Relaxed structures from a DFT study of interstitial H in amorphous In-Hf oxide (In:Hf = 5:1)

They can include metastable forms and reference structures, such as a clean host or a free molecule. Learned potentials proposed many of the starting structures, and made any amorphous part.

A periodic cell (HHf10In50O95, charge -1), relaxed in r2SCAN:
156
Lattice="12.5907 0 0 0 12.5907 0 0 0 12.5907" pbc="T T T"
In 9.54 3.751 0.07
O 9.66 11.541 0.072
In 2.131 9.679 0.19
In 8.305 7.453 0.288
In 6.851 1.625 0.418
In 11.076 10.078 0.427
O 6.218 7.178 0.578
In 10.456 0.761 0.709
O 9.398 5.731 0.671
O 1.986 7.639 0.709
O 6.46 12.229 0.778
O 2.071 2.048 0.86
O 4.896 2.312 0.937
Hf 0.982 0.302 1.081
O 1.032 5.197 1.156
In 3.024 5.95 1.254
Hf 0.067 7.252 1.291
In 5.766 4.212 1.484
In 8.025 11.162 1.501
In 4.832 11.161 1.589
O 0.06 11.14 1.689
O 12.016 1.421 1.984
In 12.262 3.722 2.028
O 11.284 8.618 1.995
O 3.163 9.977 1.994
O 10.032 3.515 2.204
O 6.343 9.789 2.345
O 9.148 0.726 2.384
O 3.612 4.223 2.365
O 8.344 7.487 2.423
O 7.012 2.45 2.513
In 3.297 2.094 2.592
In 6.071 7.613 2.627
O 9.623 10.544 2.634
O 11.636 5.982 2.745
In 9.562 5.635 2.754
O 4.409 0.191 2.903
O 3.983 6.984 2.883
O 6.238 5.452 3.113
O 1.762 0.496 3.233
O 0.982 7.902 3.216
In 12.489 10.005 3.444
Hf 8.803 2.484 3.553
In 9.604 8.685 3.58
O 0.712 3.144 3.737
In 2.968 8.673 3.659
O 7.307 12.032 3.844
In 6.033 1.124 4.049
In 12.416 1.071 4.053
In 9.477 12.03 4.127
In 4.131 5.041 4.154
O 8.787 4.437 4.321
O 4.417 2.733 4.375
In 3.128 11.858 4.437
O 1.681 10.234 4.541
In 6.574 10.208 4.515
O 10.317 1.581 4.62
In 12.331 6.938 4.636
O 11.683 11.666 4.618
O 6.279 7.971 4.681
O 4.453 10.162 4.661
O 11.316 8.857 4.881
In 7.18 5.922 5.043
O 9.171 6.862 4.969
O 8.545 9.685 5.089
O 7.599 2.054 5.223
O 11.749 4.987 5.325
O 2.323 5.061 5.258
O 4.767 0.315 5.642
Hf 0.764 3.816 5.651
O 3.127 8.013 5.685
O 5.213 5.605 5.769
O 0.003 1.832 6.04
In 9.837 5.056 6.22
O 9.511 12.03 6.203
In 4.122 2.228 6.384
In 5.129 8.455 6.431
O 0.659 7.351 6.456
In 9.006 8.242 6.621
In 1.906 9.619 6.569
In 11.298 10.759 6.64
O 2.478 11.907 6.557
In 10.572 1.317 6.742
O 6.37 10.655 6.793
O 2.169 2.697 6.894
O 7.728 4.833 6.89
In 2.583 6.362 6.963
In 7.675 2.707 7.25
O 7.074 7.636 7.242
O 10.138 3.314 7.417
O 10.447 6.714 7.409
Hf 4.637 11.789 7.437
In 1.286 0.762 7.532
O 0.726 4.945 7.548
O 5.565 3.055 7.617
O 3.781 9.854 7.646
Hf 7.995 11.691 7.59
In 5.573 5.213 7.731
O 0.241 9.865 7.743
O 9.588 9.966 7.719
O 11.831 12.548 7.843
O 4.367 7.188 7.93
O 6.355 0.329 8.03
O 8.796 1.006 7.954
O 3.816 1.042 8.174
Hf 12.346 6.719 8.188
O 3.432 4.907 8.439
In 1.807 3.655 8.831
O 1.507 7.617 8.953
O 0.292 2.24 9.14
In 11.008 3.375 9.347
In 7.302 7.793 9.335
In 3.562 8.553 9.349
O 7.389 2.751 9.434
Hf 5.333 1.694 9.466
O 4.675 11.589 9.548
O 6.107 5.865 9.618
O 11.329 7.972 9.598
O 8.184 11.405 9.639
O 1.448 12.401 9.559
O 11.99 5.237 9.766
In 9.689 9.578 9.836
Hf 12.069 0.146 10.036
O 5.763 9.076 10.009
In 0.367 9.304 9.963
O 10.54 1.428 10.051
In 8.519 1.05 10.155
O 11.405 10.843 10.203
O 4.961 3.434 10.438
In 4.102 5.41 10.461
O 2.339 9.891 10.536
O 9.569 4.344 10.581
In 7.371 4.515 10.59
Hf 3.033 11.933 10.665
In 10.355 6.489 10.831
In 6.333 11.15 10.846
O 6.544 0.725 10.921
O 3.77 1.174 10.869
O 2.169 4.164 10.88
O 8.235 6.601 10.895
O 3.756 7.357 11.065
In 0.376 4.795 11.709
O 9.739 8.715 11.913
H 8.275 9.661 11.922
In 5.27 8.48 11.955
O 12.297 0.372 12.068
In 3.503 2.86 12.061
O 4.583 10.465 12.143
O 11.87 6.494 12.214
O 0.177 9.165 12.195
O 8.899 1.732 12.259
O 7.374 9.835 12.28
O 11.663 3.437 12.566
O 7.246 3.822 12.58
O 4.307 4.956 12.557
O 2.319 11.848 12.566

A periodic cell (HHf10In50O95, charge -1), relaxed in HSE06:
156
Lattice="12.5907 0 0 0 12.5907 0 0 0 12.5907" pbc="T T T"
In 9.546 3.736 0.073
O 9.705 11.515 0.108
In 2.078 9.654 0.192
In 8.314 7.423 0.29
In 6.858 1.625 0.42
In 11.1 10.04 0.395
O 6.232 7.266 0.569
In 10.448 0.743 0.732
O 9.359 5.694 0.697
O 1.926 7.606 0.705
O 2.092 2.013 0.863
O 4.899 2.323 0.926
O 6.497 12.269 0.898
Hf 0.982 0.281 1.084
O 1.016 5.164 1.191
In 3.004 5.942 1.269
Hf 0.04 7.19 1.362
In 5.763 4.204 1.478
In 8.044 11.116 1.458
In 4.853 11.161 1.574
O 0.106 11.093 1.687
O 3.243 9.88 1.912
O 12.017 1.385 1.994
In 12.245 3.685 2.038
O 11.302 8.627 1.975
O 10.034 3.502 2.207
O 6.365 9.793 2.347
O 9.162 0.725 2.414
O 3.611 4.217 2.376
O 8.36 7.475 2.428
O 7.011 2.453 2.512
In 3.319 2.081 2.578
In 6.07 7.613 2.626
O 9.586 10.536 2.667
In 9.546 5.616 2.759
O 11.603 5.977 2.784
O 4.402 0.177 2.896
O 3.979 6.973 2.878
O 6.242 5.458 3.088
O 1.762 0.504 3.244
O 0.986 7.871 3.237
In 12.477 10 3.449
Hf 8.8 2.478 3.561
In 2.972 8.671 3.643
In 9.581 8.682 3.593
O 0.658 3.148 3.76
In 6.028 1.122 4.046
O 7.304 12.053 3.951
In 12.414 1.066 4.067
In 9.462 12.029 4.136
In 4.121 5.033 4.157
O 8.792 4.44 4.321
O 4.398 2.718 4.375
In 3.129 11.87 4.436
O 1.694 10.233 4.505
In 6.567 10.211 4.507
O 10.321 1.592 4.637
O 4.448 10.173 4.636
O 11.681 11.656 4.623
In 12.322 6.94 4.66
O 6.255 7.963 4.678
O 11.306 8.828 4.835
In 7.177 5.901 5.036
O 9.134 6.855 5.002
O 8.519 9.665 5.096
O 7.575 2.08 5.216
O 2.332 5.046 5.285
O 11.753 5.006 5.358
O 4.746 0.329 5.635
Hf 0.755 3.815 5.674
O 3.12 8.024 5.675
O 5.234 5.557 5.757
O 0.023 1.823 6.043
In 9.833 5.063 6.237
O 9.531 12.053 6.206
In 4.108 2.23 6.385
In 5.127 8.454 6.426
O 0.653 7.344 6.465
In 1.931 9.645 6.542
O 2.473 11.913 6.548
In 8.98 8.244 6.629
In 10.578 1.351 6.747
In 11.304 10.809 6.662
O 6.367 10.67 6.79
O 2.168 2.701 6.926
O 7.735 4.817 6.888
In 2.565 6.375 6.963
In 7.625 2.709 7.237
O 7.059 7.648 7.264
O 10.207 3.34 7.428
O 10.443 6.72 7.416
Hf 4.638 11.796 7.423
In 1.3 0.767 7.554
O 5.537 3.068 7.617
O 0.729 4.946 7.571
O 3.79 9.85 7.632
Hf 7.992 11.721 7.559
In 5.548 5.223 7.737
O 0.267 9.9 7.698
O 9.609 9.971 7.678
O 11.842 12.585 7.844
O 8.782 1.053 7.921
O 4.357 7.184 7.9
O 6.35 0.351 8.007
O 3.814 1.043 8.169
Hf 12.34 6.718 8.193
O 3.418 4.939 8.473
In 1.811 3.675 8.855
O 1.508 7.639 8.934
O 0.306 2.256 9.169
In 7.328 7.809 9.346
In 3.561 8.534 9.332
O 7.364 2.758 9.439
In 11.025 3.38 9.358
Hf 5.321 1.685 9.474
O 4.683 11.604 9.522
O 6.119 5.844 9.616
O 11.349 7.98 9.594
O 8.192 11.446 9.59
O 1.449 12.392 9.579
O 11.987 5.249 9.79
In 9.686 9.556 9.79
In 0.382 9.345 9.905
Hf 12.067 0.153 10.041
O 10.53 1.432 10.038
O 5.768 9.069 9.994
In 8.513 1.075 10.134
O 11.383 10.855 10.136
O 4.9 3.418 10.433
In 4.119 5.409 10.486
O 2.373 9.876 10.523
O 9.586 4.329 10.596
In 7.409 4.523 10.582
Hf 3.051 11.904 10.681
In 10.373 6.512 10.831
In 6.356 11.143 10.758
O 6.558 0.711 10.927
O 3.778 1.149 10.883
O 2.151 4.171 10.91
O 8.26 6.581 10.892
O 3.791 7.366 11.056
In 0.365 4.805 11.734
In 5.261 8.537 11.943
O 9.72 8.697 11.928
H 8.277 9.652 11.902
O 12.287 0.36 12.078
In 3.495 2.845 12.054
O 0.178 9.239 12.079
O 4.646 10.541 12.101
O 11.848 6.492 12.249
O 7.386 9.9 12.232
O 8.91 1.722 12.271
O 11.666 3.442 12.585
O 7.233 3.812 12.559
O 4.297 4.967 12.576
O 2.313 11.813 12.572

A periodic cell (HHf10In50O95, charge -1), relaxed in r2SCAN:
156
Lattice="12.5907 0 0 0 12.5907 0 0 0 12.5907" pbc="T T T"
O 4.225 4.917 0
O 9.713 11.568 0.037
In 8.302 7.766 0.132
In 2.372 9.636 0.137
O 9.313 5.92 0.282
In 6.862 1.524 0.484
In 11.224 10.187 0.475
In 10.434 0.812 0.713
O 6.319 7.059 0.671
O 6.473 12.08 0.718
O 2.077 7.652 0.817
O 2.101 2.074 0.866
O 4.911 2.275 0.914
Hf 1.008 0.342 1.037
O 1.025 5.178 1.141
Hf 0.137 7.315 1.299
In 8.051 10.873 1.254
In 2.998 5.896 1.371
In 5.775 4.197 1.487
In 4.87 11.037 1.655
O 12.585 11.31 1.761
O 12.029 1.527 1.926
O 9.926 3.597 2.012
In 12.199 3.767 1.978
O 11.457 8.739 2.092
O 3.063 10.081 2.138
O 8.454 7.546 2.326
O 9.179 0.798 2.399
O 3.664 4.175 2.427
O 6.403 9.739 2.407
O 6.984 2.411 2.523
In 9.509 5.696 2.485
In 3.353 2.033 2.588
O 11.565 6.016 2.646
In 6.125 7.57 2.643
O 9.567 10.535 2.605
O 4.456 0.133 2.911
O 4.034 6.939 2.945
O 6.269 5.4 3.144
O 1.786 0.503 3.235
O 1.062 7.684 3.26
Hf 8.798 2.541 3.525
In 12.499 10.098 3.483
In 9.633 8.7 3.609
O 0.657 3.187 3.72
In 2.966 8.592 3.686
In 12.401 1.105 3.993
O 7.31 12.031 3.986
In 6.054 1.092 4.097
O 8.86 4.517 4.147
In 9.443 12.045 4.087
In 4.199 4.988 4.219
O 4.431 2.664 4.412
In 3.136 11.747 4.393
O 10.309 1.636 4.617
In 12.264 6.946 4.616
O 1.672 10.118 4.588
In 6.615 10.174 4.556
O 11.676 11.727 4.612
O 6.364 7.92 4.679
O 4.473 10.047 4.675
O 11.336 8.93 4.939
In 7.258 5.904 5.027
O 9.262 6.897 4.96
O 8.593 9.677 5.141
O 7.625 2.093 5.195
O 2.4 4.955 5.337
O 11.795 4.985 5.295
Hf 0.778 3.788 5.643
O 4.778 0.204 5.655
O 5.264 5.648 5.819
O 3.18 7.893 5.782
O 0.015 1.809 6.007
In 9.892 5.028 6.135
O 9.542 11.942 6.203
In 4.066 2.083 6.377
O 0.618 7.37 6.421
In 5.179 8.33 6.42
O 2.478 11.828 6.526
In 9.122 8.222 6.647
In 1.886 9.499 6.616
In 10.561 1.284 6.717
O 7.864 4.74 6.69
In 11.265 10.721 6.668
O 6.393 10.581 6.809
O 2.15 2.626 6.967
In 2.521 6.323 7.022
In 7.735 2.681 7.236
O 7.199 7.692 7.199
In 1.245 0.665 7.434
O 10.124 3.273 7.392
O 10.49 6.682 7.402
Hf 4.667 11.694 7.45
O 5.57 2.9 7.548
O 0.715 4.941 7.558
O 3.809 9.777 7.62
Hf 8.024 11.577 7.621
In 5.457 5.004 7.736
O 0.231 9.886 7.768
O 11.802 12.552 7.837
O 8.782 0.907 7.939
O 9.531 9.902 7.906
O 6.36 0.193 8.107
O 3.832 0.924 8.175
Hf 12.346 6.761 8.198
O 4.718 7.149 8.158
O 3.413 4.923 8.454
H 6.917 5.235 8.737
In 1.746 3.616 8.843
O 1.678 7.576 8.763
O 0.151 2.321 9.211
In 6.818 7.487 9.18
Hf 5.346 1.6 9.446
O 7.367 2.618 9.404
In 10.869 3.466 9.355
In 3.576 8.597 9.362
O 1.387 12.527 9.489
O 11.453 8.033 9.592
O 4.639 11.56 9.636
O 8.169 11.28 9.715
O 11.909 5.285 9.769
Hf 12.02 0.287 10.027
O 5.728 9.093 9.996
In 0.341 9.437 10.003
O 10.441 1.501 10.052
In 9.654 9.645 10.095
In 8.469 0.939 10.17
O 8.627 7.68 10.211
O 11.404 10.947 10.24
O 5.014 3.502 10.343
O 2.316 9.994 10.406
O 9.325 4.546 10.464
In 4.017 5.489 10.524
In 7.069 4.365 10.568
Hf 2.943 12.032 10.583
O 6.074 6.237 10.69
O 3.729 1.271 10.803
O 6.5 0.646 10.946
O 2.159 4.178 10.854
In 10.365 6.588 10.867
In 6.282 11.023 10.954
O 3.564 7.433 11.105
In 0.369 4.839 11.679
In 5.355 8.203 11.898
O 12.309 0.452 12.048
O 10.039 8.775 12.027
In 3.509 2.887 12.067
O 8.859 1.721 12.234
O 11.979 6.586 12.185
O 7.314 9.611 12.241
O 0.343 9.262 12.252
O 4.493 10.14 12.308
O 11.573 3.527 12.458
In 9.444 3.805 12.5
O 2.333 11.882 12.503
O 7.217 3.767 12.587

A periodic cell (HHf10In50O95, charge -1), relaxed in HSE06:
156
Lattice="12.5907 0 0 0 12.5907 0 0 0 12.5907" pbc="T T T"
O 7.213 3.759 0.004
O 4.213 4.918 0.02
In 8.315 7.788 0.134
In 2.377 9.639 0.121
O 9.768 11.537 0.098
O 9.318 5.934 0.269
In 11.297 10.163 0.428
In 6.864 1.512 0.492
In 10.431 0.796 0.739
O 6.344 7.118 0.662
O 2.052 7.655 0.808
O 6.506 12.078 0.774
O 2.128 2.059 0.874
O 4.916 2.274 0.909
Hf 1.01 0.346 1.017
O 1.037 5.128 1.147
In 8.087 10.864 1.262
In 2.987 5.895 1.389
Hf 0.155 7.22 1.389
In 5.767 4.176 1.493
In 4.898 11.009 1.663
O 12.58 11.34 1.756
O 12.031 1.527 1.926
O 9.904 3.585 1.999
In 12.183 3.753 1.98
O 11.596 8.761 2.044
O 3.083 10.056 2.118
O 8.485 7.535 2.328
O 9.194 0.78 2.433
O 3.673 4.17 2.442
O 6.426 9.724 2.425
O 6.978 2.383 2.528
In 9.495 5.674 2.461
In 3.372 2.013 2.584
In 6.134 7.559 2.646
O 11.537 5.979 2.662
O 9.557 10.496 2.663
O 4.458 0.11 2.908
O 4.056 6.934 2.928
O 6.284 5.397 3.118
O 1.786 0.506 3.24
O 1.161 7.442 3.278
Hf 8.79 2.537 3.531
In 12.441 10.157 3.478
O 0.607 3.201 3.74
In 2.957 8.565 3.662
In 9.585 8.674 3.667
In 12.398 1.12 3.991
O 7.308 12.023 4.044
In 6.048 1.073 4.104
O 8.866 4.519 4.133
In 9.431 12.038 4.106
In 4.178 4.976 4.229
O 4.406 2.636 4.417
In 3.126 11.723 4.365
O 1.645 10.066 4.532
O 10.305 1.65 4.629
In 12.293 6.936 4.635
In 6.606 10.162 4.569
O 11.666 11.743 4.638
O 6.351 7.901 4.686
O 4.461 10.04 4.651
O 11.342 8.872 4.846
In 7.254 5.86 5.016
O 9.202 6.889 5.01
O 7.602 2.099 5.189
O 8.574 9.66 5.187
O 11.798 5.006 5.326
O 2.412 4.928 5.384
O 4.765 0.199 5.654
Hf 0.766 3.787 5.667
O 5.283 5.59 5.808
O 3.174 7.879 5.77
O 0.027 1.805 5.998
In 9.894 5.046 6.149
O 9.548 11.956 6.212
In 4.045 2.065 6.38
O 0.609 7.388 6.439
In 5.167 8.3 6.415
O 2.457 11.809 6.474
In 1.901 9.499 6.575
In 10.553 1.327 6.716
O 7.885 4.718 6.681
In 9.088 8.213 6.688
In 11.255 10.783 6.722
O 6.404 10.602 6.803
O 2.137 2.603 7.006
In 2.501 6.331 7.04
In 7.693 2.685 7.226
O 7.171 7.721 7.24
In 1.248 0.634 7.403
O 10.166 3.301 7.398
O 10.485 6.702 7.41
Hf 4.683 11.687 7.437
O 5.536 2.893 7.548
O 0.709 4.946 7.583
O 3.822 9.771 7.593
Hf 8.023 11.596 7.616
In 5.406 4.995 7.745
O 0.259 9.945 7.719
O 11.8 0.02 7.83
O 8.766 0.94 7.912
O 9.544 9.911 7.899
O 6.361 0.199 8.103
O 4.691 7.137 8.135
O 3.829 0.889 8.168
Hf 12.339 6.777 8.214
O 3.392 4.924 8.479
H 6.885 5.224 8.703
O 1.686 7.577 8.742
In 1.729 3.62 8.861
In 6.824 7.469 9.203
O 0.117 2.382 9.287
In 3.577 8.582 9.338
Hf 5.338 1.58 9.449
O 7.338 2.612 9.399
In 10.841 3.501 9.368
O 1.373 12.567 9.467
O 11.482 8.081 9.582
O 4.671 11.585 9.645
O 8.176 11.293 9.705
O 11.873 5.326 9.794
In 0.355 9.532 9.932
Hf 12.011 0.351 10.027
O 10.406 1.526 10.041
O 5.735 9.075 10.002
In 9.672 9.661 10.08
In 8.454 0.956 10.162
O 8.649 7.696 10.198
O 11.376 11.005 10.169
O 2.362 10.024 10.306
O 5.006 3.495 10.358
O 9.297 4.535 10.478
In 4.013 5.476 10.544
Hf 2.939 12.041 10.549
In 7.057 4.343 10.575
O 6.075 6.208 10.678
O 3.72 1.283 10.791
O 2.147 4.185 10.868
In 10.397 6.644 10.9
In 6.298 11.01 10.936
O 6.508 0.634 10.96
O 3.581 7.428 11.085
In 0.361 4.855 11.685
In 5.343 8.206 11.892
O 12.299 0.48 12.045
O 10.054 8.778 12.01
In 3.511 2.884 12.068
O 0.404 9.437 12.085
O 12.019 6.621 12.206
O 7.345 9.641 12.238
O 8.863 1.704 12.255
O 4.501 10.125 12.32
O 11.563 3.567 12.473
In 9.437 3.803 12.493
O 2.328 11.888 12.465

A periodic cell (HHf10In50O95, charge -1), relaxed in r2SCAN:
156
Lattice="12.5907 0 0 0 12.5907 0 0 0 12.5907" pbc="T T T"
O 7.25 3.768 0.085
In 2.37 9.659 0.16
O 9.7 11.532 0.155
In 8.396 7.762 0.278
In 6.862 1.564 0.449
O 9.403 5.898 0.438
In 11.227 10.149 0.361
In 10.454 0.818 0.695
O 2.067 7.652 0.749
O 6.466 12.175 0.802
O 2.084 2.054 0.876
O 4.898 2.247 0.945
Hf 0.987 0.32 1.051
O 1.023 5.195 1.118
Hf 0.106 7.324 1.242
In 3.015 5.904 1.273
In 5.738 4.126 1.55
In 4.874 11.081 1.674
In 8.062 11.238 1.663
O 12.579 11.264 1.727
O 11.344 8.698 1.94
O 12.015 1.503 1.955
In 12.229 3.766 1.997
O 9.951 3.572 2.095
O 3.089 10.071 2.126
O 9.123 0.738 2.362
O 3.615 4.159 2.377
O 8.368 7.545 2.379
In 5.928 7.655 2.472
O 6.446 9.858 2.454
In 3.315 2.029 2.616
O 6.971 2.417 2.56
In 9.525 5.693 2.564
O 11.591 6.006 2.676
O 9.616 10.526 2.807
O 4.436 0.154 2.95
O 6.298 5.53 2.958
O 3.866 6.876 2.993
O 1.77 0.503 3.233
O 0.948 7.857 3.214
In 12.436 10.027 3.424
Hf 8.779 2.536 3.533
O 0.666 3.181 3.739
In 2.905 8.625 3.681
In 9.485 8.69 3.773
O 7.35 12.038 3.94
In 12.419 1.102 4.017
In 6.041 1.099 4.123
O 8.785 4.509 4.202
In 4.019 5.012 4.185
In 9.522 12.113 4.162
O 4.394 2.708 4.421
In 3.114 11.776 4.41
O 10.29 1.611 4.601
In 12.274 6.937 4.616
O 6.242 7.933 4.581
O 1.63 10.183 4.565
In 6.59 10.185 4.595
O 11.716 11.715 4.631
O 4.452 10.108 4.71
In 7.163 5.938 4.908
O 11.305 8.898 4.896
O 9.113 6.897 5.061
O 7.625 2.097 5.227
O 11.713 4.975 5.3
O 8.482 9.612 5.341
O 2.296 5.016 5.355
O 4.784 0.271 5.68
Hf 0.714 3.804 5.672
O 5.221 5.613 5.689
O 3.107 7.957 5.718
O 12.539 1.822 6.031
In 9.793 5.051 6.164
O 9.552 11.979 6.221
In 4.082 2.157 6.416
O 0.614 7.345 6.424
In 5.115 8.358 6.396
O 2.496 11.853 6.537
In 1.927 9.567 6.592
In 11.295 10.698 6.612
In 10.546 1.293 6.751
O 7.69 4.82 6.796
O 6.375 10.646 6.817
O 2.115 2.595 6.916
In 8.954 8.121 6.892
In 2.551 6.359 7.056
In 7.701 2.683 7.274
In 1.231 0.659 7.435
O 10.035 3.293 7.403
O 10.5 6.652 7.382
O 6.968 7.71 7.371
Hf 4.666 11.728 7.457
O 5.576 2.962 7.614
O 0.689 4.906 7.57
In 5.549 5.105 7.615
Hf 8.026 11.583 7.614
O 3.823 9.803 7.659
O 0.283 9.937 7.746
O 9.608 9.955 7.803
O 11.799 12.541 7.854
O 8.783 0.913 7.963
O 4.407 7.105 7.966
O 6.374 0.236 8.11
O 3.829 0.969 8.199
Hf 12.356 6.725 8.173
O 3.418 4.779 8.406
In 1.744 3.573 8.826
O 1.639 7.58 8.829
O 0.143 2.297 9.2
O 7.386 2.63 9.449
In 10.842 3.458 9.363
In 3.651 8.542 9.391
Hf 5.349 1.58 9.48
O 6.088 5.63 9.513
In 6.924 7.554 9.482
O 8.953 7.705 9.5
O 11.54 8.048 9.547
O 1.411 12.494 9.498
O 4.664 11.576 9.616
O 8.185 11.227 9.699
O 11.884 5.257 9.765
In 0.464 9.381 9.95
In 9.837 9.623 9.872
Hf 12.048 0.281 10.022
O 10.45 1.488 10.054
In 8.477 0.912 10.168
O 5.694 9.045 10.196
O 11.489 10.922 10.283
In 4.047 5.322 10.403
O 5.038 3.375 10.512
O 9.331 4.58 10.524
O 2.411 9.926 10.469
Hf 2.966 11.996 10.597
In 7.13 4.319 10.681
In 10.346 6.632 10.775
O 3.746 1.203 10.863
O 2.154 4.129 10.868
O 6.53 0.607 10.963
O 3.765 7.249 11.038
In 6.233 11.002 11
O 7.018 6.895 11.598
In 0.353 4.833 11.664
O 9.96 8.72 11.834
O 12.293 0.46 12.054
In 3.507 2.854 12.094
O 11.936 6.577 12.141
H 8.452 10.182 12.056
O 8.884 1.742 12.233
In 5.295 8.049 12.243
O 0.35 9.222 12.215
O 4.572 10.243 12.316
O 7.589 9.87 12.387
O 11.596 3.502 12.497
O 2.293 11.858 12.504
In 9.491 3.832 12.569
O 4.338 4.949 12.566

A periodic cell (HHf10In50O95, charge -1), relaxed in HSE06:
156
Lattice="12.5907 0 0 0 12.5907 0 0 0 12.5907" pbc="T T T"
O 7.24 3.749 0.051
In 2.373 9.665 0.139
In 8.405 7.827 0.242
O 9.747 11.492 0.221
In 11.319 10.146 0.335
O 9.406 5.932 0.35
In 6.864 1.554 0.454
In 10.448 0.8 0.72
O 2.037 7.663 0.772
O 2.123 2.054 0.883
O 4.915 2.264 0.932
O 6.514 12.191 0.899
Hf 0.988 0.352 1.029
O 1.058 5.121 1.15
In 3.022 5.907 1.284
Hf 0.135 7.186 1.397
In 5.763 4.15 1.54
In 4.919 11.046 1.665
In 8.112 11.234 1.708
O 12.561 11.343 1.738
O 11.609 8.764 1.926
O 12.007 1.534 1.956
In 12.168 3.783 2.023
O 9.86 3.579 2.06
O 3.139 10.011 2.101
O 8.483 7.612 2.333
O 9.136 0.719 2.395
O 3.693 4.163 2.387
In 9.412 5.678 2.503
In 5.954 7.651 2.46
O 6.498 9.85 2.469
In 3.366 2.005 2.588
O 6.953 2.409 2.574
O 11.493 5.945 2.675
O 6.594 5.585 2.788
O 4.439 0.117 2.937
O 9.662 10.509 2.879
O 3.942 6.82 2.994
O 1.77 0.515 3.231
O 1.095 7.445 3.275
In 12.345 10.141 3.436
Hf 8.758 2.538 3.541
In 2.891 8.547 3.642
O 0.585 3.216 3.777
In 9.441 8.679 3.847
In 12.422 1.133 4.012
O 7.361 12.028 3.988
In 6.032 1.07 4.121
O 8.816 4.497 4.229
In 3.896 4.974 4.227
In 9.52 12.125 4.198
O 4.324 2.669 4.424
In 3.094 11.733 4.355
O 1.598 10.096 4.474
O 10.272 1.613 4.618
O 6.232 7.904 4.584
In 6.573 10.182 4.601
In 12.268 6.913 4.663
O 4.441 10.095 4.693
O 11.723 11.753 4.688
O 11.314 8.841 4.816
In 7.152 5.889 4.876
O 9.046 6.894 5.102
O 7.587 2.094 5.219
O 2.259 4.995 5.438
O 11.689 4.998 5.355
O 8.446 9.611 5.38
O 5.247 5.477 5.622
O 4.775 0.26 5.667
Hf 0.66 3.798 5.726
O 3.103 7.936 5.698
O 12.535 1.819 6.03
In 9.761 5.066 6.19
O 9.568 11.972 6.245
In 4.055 2.134 6.413
In 5.111 8.354 6.385
O 0.588 7.364 6.466
In 1.933 9.551 6.529
O 2.465 11.824 6.457
In 11.294 10.767 6.698
In 10.533 1.326 6.756
O 7.666 4.798 6.807
O 6.368 10.64 6.809
In 8.921 8.12 6.912
O 2.093 2.575 6.963
In 2.511 6.378 7.093
In 7.652 2.672 7.256
In 1.246 0.627 7.41
O 10.044 3.311 7.409
O 10.469 6.672 7.4
O 6.96 7.731 7.424
Hf 4.665 11.713 7.425
O 5.533 2.957 7.606
O 0.648 4.902 7.618
In 5.52 5.106 7.605
O 3.82 9.786 7.622
Hf 8.017 11.583 7.607
O 0.326 9.992 7.706
O 11.809 0.009 7.846
O 9.612 9.936 7.812
O 8.757 0.925 7.925
O 4.407 7.076 7.912
O 6.364 0.225 8.087
O 3.812 0.929 8.166
Hf 12.325 6.739 8.208
O 3.396 4.791 8.43
O 1.652 7.573 8.815
In 1.728 3.58 8.851
O 0.106 2.357 9.271
O 7.343 2.576 9.424
In 10.816 3.487 9.37
In 3.661 8.524 9.36
Hf 5.328 1.535 9.471
O 6.096 5.615 9.513
In 6.941 7.536 9.522
O 1.397 12.52 9.482
O 8.966 7.703 9.615
O 11.567 8.097 9.552
O 4.675 11.622 9.604
O 8.184 11.241 9.676
O 11.837 5.296 9.816
In 0.484 9.479 9.876
In 9.852 9.619 9.885
Hf 12.032 0.339 10.02
O 10.408 1.502 10.027
In 8.459 0.902 10.156
O 5.689 9.043 10.155
O 11.439 10.992 10.18
In 4.05 5.312 10.411
O 2.474 9.95 10.381
O 5.029 3.359 10.504
O 9.291 4.529 10.512
In 7.112 4.251 10.639
Hf 2.954 11.998 10.58
O 3.719 1.218 10.835
O 2.146 4.136 10.882
In 10.398 6.664 10.866
In 6.236 10.975 10.943
O 6.525 0.578 10.976
O 3.783 7.246 11.013
O 6.981 6.974 11.634
In 0.361 4.843 11.691
O 10.019 8.747 11.867
O 0.429 9.477 12.014
O 12.276 0.495 12.051
In 3.521 2.854 12.085
H 8.481 10.319 12.094
O 8.886 1.712 12.246
O 12.031 6.627 12.181
In 5.265 8.07 12.246
O 7.622 9.928 12.341
O 4.596 10.256 12.303
O 11.575 3.559 12.528
In 9.47 3.827 12.538
O 2.298 11.875 12.492
O 4.323 4.951 12.569
